First-principles data

Crystal, Symmetry, Case, Theory, Average outward movement of the atoms coordinating the defect site [Å], Largest displacement magnitude among host-lattice atoms [Å]
NaGdO₂, "I4₁/amd, tetragonal", "neutral oxygen vacancy (V_O), 32-atom supercell", PBE, 0.035, 0.135
ordered Hf₀.₅Zr₀.₅O₂, "P4̄m2, tetragonal", "neutral zirconium-on-hafnium antisite defect (Zr_Hf), 24-atom supercell", PBEsol, -0.006, 0.019
ordered Sn₀.₅Ge₀.₂₅Si₀.₂₅, "P3m1, trigonal", "neutral tin-on-germanium antisite defect (Sn_Ge) (next to 1 Ge and 3 Sn), 32-atom supercell", r2SCAN, 0.112, 0.121
LiPd₇, "Fm3̄m, cubic", "neutral lithium vacancy (V_Li), 32-atom supercell", r2SCAN, -0.022, 0.022
SnBiSbTe4, R3m, "neutral Sn-on-Bi antisite, 28-atom cell", rev-vdW-DF2, -0.006, 0.119
AuCuSn₂, "R3, rhombohedral", "neutral copper vacancy (V_Cu) (site 2 of 3), 24-atom supercell", PBE, -0.045, 0.096
CaHfAs₂, "R3̄m, rhombohedral", "neutral hafnium vacancy (V_Hf), -0.5% equibiaxial strain in (0001) ∥ cubic {111}, supercell size: 28 atoms", PBEsol, -0.033, 0.069
In3AsSb2, P3m1, "neutral In-on-As antisite, 24-atom cell", PBEsol, 0.086, 0.131
ordered Cu₃P₀.₅As₀.₅, "P4/mmm, tetragonal", "neutral arsenic-on-copper antisite defect (As_Cu) (next to 4 As and 8 Cu), 32-atom supercell", PBEsol, 0.059, 0.109
ordered Zr₀.₅Ti₀.₅O₂, "Pmc2₁, orthorhombic", "neutral titanium vacancy (V_Ti), 24-atom supercell", PBEsol, 0.323, 1.130
ordered Hf₀.₇₅Zr₀.₂₅Mo₂, "R3m, rhombohedral", "neutral molybdenum vacancy (V_Mo) (site 2 of 4), 36-atom supercell", PBEsol, -0.095, 0.105
Co₂Pd, "Immm, orthorhombic", "neutral palladium vacancy (V_Pd), 27-atom supercell", PBEsol, -0.065, 0.259
ZrN, "Cmcm, orthorhombic", "neutral nitrogen vacancy (V_N), biaxial ε_∥ = +2.25% on (101̄0), 32 atoms/cell", PBE, 0.064, 0.076
ScCu2GaO4, P-3m1, "neutral Ga-on-Sc antisite, 32-atom cell", r2SCAN, -0.078, 0.081
Pt₃PdSi₂, "C222, orthorhombic", "neutral platinum vacancy (V_Pt) (site 2 of 3), 24-atom supercell", PBE, -0.077, 0.085
ordered Mg₀.₇₅Zn₀.₂₅S, "Pm3̄m, cubic", "neutral sulfur vacancy (V_S) (next to 6 Mg), 32-atom supercell", PBE, 0.020, 0.028
RuCuAl₄, "P4/mmm, tetragonal", "neutral aluminum vacancy (V_Al), 24-atom supercell", r2SCAN, -0.065, 0.348
ordered Ga₀.₅Al₀.₅P, "P3m1, trigonal", "neutral phosphorus-on-aluminum antisite defect (P_Al), 36-atom supercell", r2SCAN, 0.027, 0.068
HfZr3O8, I-42m, "neutral Zr vacancy (site 2 of 2), 24-atom cell", PBE, 0.127, 0.194
graphite (C), "P6₃/mmc, hexagonal", "neutral lattice vacancy (V_C) (site 1 of 2), 36-atom supercell", rev-vdW-DF2, 0.039, 0.039
ordered Ge₀.₂₅Si₀.₇₅O₂, "Cmmm, orthorhombic", "neutral oxygen vacancy (V_O) (site 2 of 3), 24-atom supercell", r2SCAN, -0.062, 0.402
MgAg₂, "Cmcm, orthorhombic", "neutral silver-on-magnesium antisite defect (Ag_Mg), 36-atom supercell", PBEsol, -0.012, 0.080
YTiSi, P4/nmm, "neutral Si vacancy, 24-atom cell", PBE, 0.023, 0.040
ordered Ta₀.₈₇₅Nb₀.₁₂₅C, "C2/m, monoclinic", "neutral carbon vacancy (V_C) (site 3 of 4), 32-atom supercell", PBE, 0.043, 0.047
ordered AlAs₀.₇₅P₀.₂₅, "P4̄3m, cubic", "neutral aluminum vacancy (V_Al), 32-atom supercell", r2SCAN, -0.012, 0.170
AlGa₂As₃, "I4̄m2, tetragonal", "neutral gallium-on-aluminum antisite defect (Ga_Al), 54-atom supercell", PBE, 0.012, 0.012
Mg₂AlB₆, "P6/mmm, hexagonal", "neutral boron vacancy (V_B) (site 1 of 2), 36-atom supercell", PBEsol, 0.113, 0.114
Zr3GeO8, I-42m, "neutral Ge-on-Zr antisite (8-fold site), 24-atom cell", r2SCAN, -0.056, 0.160
ordered Ga₀.₅Al₁.₅O₃, "R3, rhombohedral", "neutral gallium-on-aluminum antisite defect (Ga_Al) (site 1 of 3), 40-atom supercell", PBE, 0.058, 0.074
Cu3Au-type Ni₃In, -, "neutral nickel vacancy (V_Ni), 32-atom supercell", PBE, -0.001, 0.133
ordered GaSe₀.₅S₀.₅, "P3m1, trigonal", "neutral selenium vacancy (V_Se) (site 1 of 2), 32-atom supercell", PBE+D3(BJ), -0.234, 0.243
Zn₆Te₅Se, "P31m, trigonal", "neutral zinc vacancy (V_Zn) (site 3 of 3), 36-atom supercell", r2SCAN, -0.128, 0.152